## URuB4 (010) surface in No. 65, 9.3 Å slab
r²SCAN+rVV10 results
workfunction: 3.23 eV